Q: What does RPA@PBEsol//r2SCAN+rVV10 give for HNMe2 adsorbed on α-cristobalite SiO2(101) with 4.9 single silanols per nm² (molecular adsorption, coverage 0.61 nm⁻²) (remark: the same calculation in CCSD(T)-corrected RPA+rSE missed its lab check)?
A: The adsorption energy, defined as E(adsorbate/surface) − E(surface) − E(free adsorbate) is -0.73 eV.